DFT results

ωB97M-V//ωB97X-D3(BJ) gives the vapor-phase elimination of atomic O from WOCl to give WCl (remark: not checked against measurements) a ΔE$_{diss}$(0 K) of 7.45 eV.

r2SCAN+rVV10 predicts that a Si atom (bonded to 3 Cl, and to O of the surface) of intact adsorbed SiHCl3 on bare amorphous InGaZnO4 (coverage 0.86 per nm²) (remark: one small patch, and a learned potential made the glass; partly dissociated, with a bond stretched by over 18%; at best metastable, as a reacted form is lower) has a shortest Si–Cl bond length of 2.02 Å, a largest bonded Si–Cl distance of 2.21 Å, a Si–O bond length to the surface of 1.65 Å and a z − z(top heavy atom of the adsorbate-free surface) of -0.1 Å.

HSE06 ΔSCF on r2SCAN geometries gives a N vacancy in h-boron nitride (at the measured lattice, charge +1, atom: N with 3 B at 1.41 to 1.48 Å, 2.5 Å from the defect) (remark: such values missed their lab check) a N 1s core-level shift (CLS) referenced to the ideal bulk crystal of 1.29 eV.

GGA-PBEsol predicts that the band of the O-H stretch of hydrogen-bonded OH bonded to two Al and Hf (2 modes per cell) at the reacting site before the step O-H* + O-HfCl3* → (O)2HfCl2* + HCl (earlier: HfCl4 binds at O-H and loses Cl as HCl) on hydroxylated α-Al2O3(0001), with 15.3 bridging OH per nm² (1.4 nm² cell) (remark: not checked against measurements) has an IR intensity per cell with the field normal to the surface of 10 km/mol.

ωB97M-V//ωB97X-D3(BJ) predicts that the gas-phase dissociation InMe(NMe2)2⁻ → InMe(NMe2) + NMe2⁻ (remark: not checked against measurements) has a dissociation energy at 0 K of 2.56 eV.

r2SCAN+rVV10 predicts that an isolated slab with 8 metal-atom layers built from bulk P21/c ZrO$_{2}$ in the (110) orientation (each surface carrying 1 added HCl per 39 Å²) (remark: not checked against measurements) has a cation interlayer distance d_1,2, counted from the surface and averaged over the two sides of the slab of 1.382 Å, a cation interlayer distance d_2,3, counted from the surface and averaged over the two sides of the slab of 2.201 Å, a cation interlayer distance d_3,4, counted from the surface and averaged over the two sides of the slab of 1.481 Å and a cation interlayer distance d_4,5, counted from the surface and averaged over the two sides of the slab of 2.154 Å.

HSE06 hybrid DFT gives tetragonal (P42/nmc) HfO2 with uncompensated vacancies on 4.69% of the O sites (stress-free, Hf32O61 cell) (remark: not checked against measurements) a smallest of the three pseudocubic lattice parameters of 5.048 Å, a middle pseudocubic lattice parameter of 5.050 Å and a long-axis lattice parameter of the pseudocubic cell of 5.178 Å.

binary-encounter-Bethe (BEB) theory on Hartree-Fock orbitals with an ωB97M-V threshold predicts that gaseous Sn(NEtMe) (name: (ethylmethylamido)tin) (remark: not checked against measurements) has a Maxwellian EII rate coefficient at kT_e = 2 eV of 1.7e-15 m³/s, a Maxwellian EII rate coefficient at kT_e = 3 eV of 7.8e-15 m³/s, a Maxwellian EII rate coefficient at kT_e = 5 eV of 3.3e-14 m³/s and a Maxwellian EII rate coefficient at kT_e = 10 eV of 1.3e-13 m³/s.

B2GP-PLYP-D3(BJ)//ωB97X-D3(BJ) predicts that the gas-phase dissociation SeOBr2 → SeOBr + Br (remark: not checked against measurements) has a ΔE$_{diss}$(0 K) of 1.70 eV.

CCSD(T)//PBE0-D3(BJ) predicts that the gas-phase reaction ZrCl3(OEt) → ZrCl3(OH) + C2H4 (remark: not checked against measurements) has a reaction enthalpy ΔH$_{r}$ at T = 298 K of 71.3 kJ mol⁻¹.

transition-state theory on r2SCAN+rVV10 gives methoxo(methyl)bis(methylcyclopentadienyl)hafnium adsorbed on clean TiN(100) (1.16 nm² slab cell, gas phase at 10 Pa) (remark: not checked against measurements) a log10 of the fractional coverage of physisorbed or chemisorbed intact molecules in equilibrium with the gas at 250 °C, not counting reactions of -3.7.

r2SCAN+rVV10 gives Mo adatom on freestanding h-BN monolayer with one missing hexagonal ring (six atoms) (adsorption configuration, supercell of 66 atoms excluding the adatom) an ε$_{HOMO}$ relative to E$_{vac}$ on the atom's side of -4.94 eV and a lowest unoccupied level relative to vacuum on the atom side of -3.84 eV.

ωB97M-V//ωB97X-D3(BJ) predicts that gaseous Ru(allyl)Br (name: (allyl)bromoruthenium) has a Ru 4d character of the orbital vacated on vertical ionization of 73 %, a Br 4p character of the orbital vacated on vertical ionization of 19 % and an RMS radius of the vertically ionized orbital of 1.6 Å.

ωB97M-V//ωB97X-D3(BJ) predicts that the vapor-phase elimination of atomic F from TeOF$_{3}$ to give TeOF$_{2}$ (remark: not checked against measurements) has a ΔE$_{diss}$(0 K) of 1.93 eV.

RPBE//rev-vdW-DF2 predicts that the CH$_{3}$C(O)O/Ni(111) adsorption system (remark: the same calculation in rev-vdW-DF2 missed its lab check) has a formation energy (gas-phase references: CH$_{4}$, H$_{2}$O, H$_{2}$) of 2.45 eV.

r2SCAN on r2SCAN+rVV10 geometries predicts that Ta-for-Al substitution at the (10$\bar{1}$0) 180° domain wall of wurtzite-structure AlN (inversion domain boundary of zigzag IDB* type, charge state +2, wall area per defect 185 Å², wall advancing as a flat plane) (remark: not checked against measurements; uncorrected for its images' field, which can attract the wall) has a migration barrier for the domain-wall step through the defect, easier direction of 5.152 eV, an E$_{a}$ for the wall step through the defect, harder direction of 5.328 eV, an overall energy barrier for the domain wall to pass the defect, easier direction of 6.122 eV and a highest overall energy barrier for domain-wall motion past the defect in the harder direction of 6.123 eV.

binary-encounter-Bethe (BEB) theory on Hartree-Fock orbitals with an ωB97M-V threshold predicts that gaseous GeH(OH)3 (name: trihydroxygermane) (remark: not checked against measurements) has a Maxwellian EII rate coefficient at kT_e = 2 eV of 6.2e-17 m³/s, a Maxwellian EII rate coefficient at kT_e = 3 eV of 7.4e-16 m³/s, a Maxwellian EII rate coefficient at kT_e = 5 eV of 6.6e-15 m³/s and a Maxwellian EII rate coefficient at kT_e = 10 eV of 4.3e-14 m³/s.

transition-state theory with Eckart tunneling on ωB97M-V//ωB97X-D3(BJ) gives the gas-phase reaction TiCl4 + Si(CH3)(OSiH3)3 → Ti(CH3)Cl3 + SiCl(OSiH3)3 (second reactant: a molecular model of a methyl; surface modeled: a low-k organosilicate) (remark: not checked against measurements; another of the model's groups binds in the highest saddle, which may lie too low) a common logarithm of the high-pressure limiting rate coefficient in cm³ molecule⁻¹ s⁻¹ at 100 °C of -39.7, a common logarithm of the high-pressure limiting rate coefficient in cm³ molecule⁻¹ s⁻¹ at 200 °C of -34.8, a common logarithm of the high-pressure limiting rate coefficient in cm³ molecule⁻¹ s⁻¹ at 300 °C of -31.6 and a common logarithm of the high-pressure limiting rate coefficient in cm³ molecule⁻¹ s⁻¹ at 400 °C of -29.3.

r2SCAN meta-GGA predicts that substitutional Si on the Hf site paired with the Cu interstitial in monoclinic hafnium oxide in #14 (ground-state configuration in each charge state) (remark: not checked against measurements) has a lowest diagonal component of the elastic dipole tensor in its principal axes, for charge state +1 and a Fermi level at the valence band edge (positive if it swells the crystal) of -12.8 eV, an intermediate principal value of the elastic dipole tensor (positive = expansive) for charge state +1, Fermi level at the VBM of -0.4 eV and a highest principal component of the elastic dipole tensor, P$_{max}$ (charge state +1, Fermi level at the valence band maximum, positive for expansion of the host) of 10.1 eV.

DD-PBE0 gives oxygen vacancy in amorphous In–Ga–Zn–O (In:Ga:Zn = 2:3:1) (174-atom cell, configuration 1) (remark: a learned potential made the glass; not checked against measurements) an E$_{CBM}$ − ε(+2/0), each charge state in its own ground-state site of 0.20 eV.

PBE0-D3(BJ)/SMD//B3LYP-D4 gives the aqueous cleavage of the Si-H bond of Si(SiH3)3-H (a cluster model of silicon) by two HF (3 further explicit waters, etchant at 1 mol/L, its parts already together, direct path with no adduct) (remark: this method missed its lab check) an overall free-energy barrier ΔG‡ (25 °C, largest climb from the reactants or any earlier minimum) of 101.0 kJ mol⁻¹ and a log10 of the Eyring rate constant per bond (s⁻¹) at 25 °C and 1 M preassociated etchant of -4.9.

r2SCAN+rVV10 gives wurtzite AlN with 4.17% Hf on the cation sublattice and 4.17% C on the anion sublattice (σ = 0, single SQS configuration, Al$_{46}$Hf$_{2}$C$_{2}$N$_{46}$) a mean Born effective charge of Al, ⊥ c of 2.55 e, a mean Z*$_{33}$ of Al (3 ∥ c) of 2.69 e, a mean Born effective charge of Hf, ⊥ c of 3.46 e, a mean Z*$_{33}$ of Hf (3 ∥ c) of 4.87 e, a mean Born effective charge of N, ⊥ c of -2.59 e and a mean Z*$_{33}$ of N (3 ∥ c) of -2.76 e.

rev-vdW-DF2 gives the reaction 1/2 [RhCl(PF3)2]2(g) + 3/2 Al(C2H5)3(g) → RhAl(s) + 1/2 Al(C2H5)Cl2(g) + 2 PF3(g) + 2 C2H4(g) + 2 C2H6(g) (remark: this method missed its lab check, putting depositions too far uphill) a ΔE$_{el}$ for the reaction of -1.94 eV, a Gibbs free energy of reaction at 200 °C and 1 bar partial pressure of each gas of -5.12 eV, a Gibbs free energy of reaction at 300 °C and 1 bar partial pressure of each gas of -5.73 eV and a Gibbs free energy of reaction at 400 °C and 1 bar partial pressure of each gas of -6.33 eV.

HSE06 on r2SCAN geometries gives InGaZnO$_{4}$ in the R3m structure with 25% W occupancy of the In positions (dopant density 3.1×10²¹ cm⁻³) (layered Ga/Zn ordering, periodically repeated neutral impurities, r2SCAN lattice of the pure host crystal, spin-orbit coupling not included) (remark: not checked against measurements; dopant states pin the Fermi level, so the carrier count is an estimate) a lowest majority-spin CBM sublevel shift (doped minus undoped) of -0.321 eV, a spectral weight of the lowest CBM-derived majority-spin level of 33 %, a dopant-induced energy shift of the second-lowest level arising from conduction-band-edge splitting in the majority-spin channel of 0.326 eV and a spectral weight of the second-lowest level into which the conduction band edge splits (majority spin) of 65 %.

HSE06 band edges on the r2SCAN+rVV10 line-up gives t-BaTiO$_{3}$(001) (space group P4mm) between TiC(001) electrodes in short circuit (17 cation planes thick, ending in BaO, rock-salt TiC strained to fit the film, abrupt single-domain model) (remark: this method missed its lab check; the electrode is strained by up to 8.2%; carriers spilled into the film in r2SCAN+rVV10, so barriers and fields reflect a pinned band edge, not the interface) a φ$_{Bn}$ at the interface where P points from the electrode into the film of 0.18 eV, a φ$_{Bn}$ at the interface where P points from the film into the electrode of 0.49 eV, a hole SBH at the interface on the tail side of the polarization vector of 3.16 eV and a Schottky barrier for holes Φ$_{Bp}$ (P toward the contact) of 2.85 eV.

r2SCAN+rVV10 gives the band of the symmetric Si-C stretch of CH3 bonded to Si (one mode per cell) at the reacting site after the step SiMe3Cl → SiMe3* + Cl* on clean silicon (100) surface with p(2×2) dimer buckling (supercell cross-section 1.2 nm²) (remark: the product may have lower forms) a harmonic normal-mode frequency of 620 cm-1 and a harmonic wavenumber ν̃ of the deuterated analogue (D instead of H) of 555 cm-1.

HSE06 hybrid DFT gives interstitial Cl in rutile SnO2 in P42/mnm (with the pure elements as reservoirs) (remark: a lower state may be missing; not checked against measurements) a formation energy with the Fermi level at midgap of 5.07 eV, a stable charge state q at midgap E$_{F}$ of 1 e, a ΔE$_{f}$(q = +3) with the Fermi energy at the VBM of 1.89 eV, a ΔE$_{f}$(q = +1) with the Fermi energy at the VBM of 3.64 eV and a ΔE$_{f}$(q = -1) with the Fermi energy at the VBM of 8.63 eV.

r2SCAN+rVV10 gives the etch step (*O)3SiF + HF(g) + HF(g) → (*O)2SiF2 + *OH + HF(g) (HF breaking the Si-O back bond, with a second HF as the proton's relay) on non-crystalline SiO$_{2}$ with free OH at an areal density of 1.4 nm⁻² (Si center, neighbors before reaction F (1.58 Å), O (1.62 Å), O (1.64 Å) and O (1.66 Å), scission of the 1.66 Å bond, 1.45 nm² cell) (remark: one patch of a glass that a learned potential made; one site of one small amorphous model; the surface is metastable, as it has a lower form) a transition-state ZPVE relative to that of the separated reactants of 0.07 eV and a zero-point energy correction to the reaction energy from separated reactants to separated products of 0.11 eV.

optB88-vdW//rev-vdW-DF2 predicts that the dissociation step *CH$_{2}$C(C)CH → *CH$_{2}$CC + *CH on the (10$\bar{1}$1) facet of Ru (remark: not checked against measurements) has an energy of reaction with all species adsorbed separately of -0.82 eV.

ωB97M-V/SMD//B3LYP-D4 predicts that the aqueous cleavage of the Si-O bond of Si(OSi(OH)3)2F-OSi(OH)3 (a cluster model of SiO2) by acid hydrolysis with H3O⁺ (3 further explicit waters, etchant at 1 mol/L, associative path) (remark: this method missed its lab check; probably too high, as the hydronium must stay beside the bond) has a ΔG‡ component at 25 °C from the electronic energy in vacuum of -60.8 kJ mol⁻¹, a contribution of implicit solvation to the free energy of activation at 25 °C of 77.9 kJ mol⁻¹, a zero-point energy contribution to the Gibbs free energy of activation at 25 °C of 12.6 kJ mol⁻¹, a thermal correction to ΔH‡ at 25 °C (ZPE not included) of -6.1 kJ mol⁻¹ and a contribution of the entropy of activation to ΔG‡ at 25 °C (−TΔS‡) of 69.8 kJ mol⁻¹.

RPBE//rev-vdW-DF2 gives the loss of one H atom from adsorbed CCHO to the Mo(111) surface, leaving CCO* and H* (remark: not checked against measurements) an energy of reaction with all species adsorbed separately of -0.29 eV.

HSE06 on r2SCAN+rVV10 geometries predicts that tetragonal (P42/nmc) HfO2 with Ba on 3.12% of the cation sites and compensating vacancies on 1.56% of the O sites (clamped to the polar phase's (001) plane at +1% biaxial strain, in its own lowest orientation, one quasi-random Hf31BaO63 cell) (remark: the same calculation in r2SCAN+rVV10 missed its lab check; the tetragonal cell is distorted, and is tetragonal only on average) has an energy referenced to the polar Pca21 film of 72.4 meV per formula unit.